monoclinic (P21/c) HfO2 with W on 12.5% of the cation sites and compensating vacancies on 6.25% of the cation sites, stress-free, one quasi-random Hf26W4O64 cell; r²SCAN+rVV10; effective coordination number of tungsten: 4.9; average bond distance of W to its bonded neighbors: 1.899 Å; effective coordination number of hafnium: 6.6; average bond distance of Hf to its bonded neighbors: 2.117 Å; effective coordination number of oxygen: 3.1; average bond distance of O to its bonded neighbors: 2.081 Å
W/N co-substituted rutile TiO2 (1 Ti-site W and 2 O-site N per 8 f.u.), lowest arrangement found, stress-free, space group Cm; r²SCAN+rVV10 (remark: not checked against measurements); W effective coordination number: 4.9; maximum W displacement from the ideal position: 0.22 Å; maximum O displacement from the ideal position: 0.05 Å; maximum N displacement from the ideal position: 0.03 Å
P21/c monoclinic phase of Hf0.5Zr0.5O2 with Al dopants on 6.25% of cation sites and W co-dopants on 3.12%, stress-free, one quasi-random Zr15Hf14Al2WO64 cell; r²SCAN+rVV10; effective coordination number of tungsten: 6.0; average bond distance of W to its bonded neighbors: 1.950 Å; effective coordination number of oxygen: 3.3; average bond distance of O to its bonded neighbors: 2.108 Å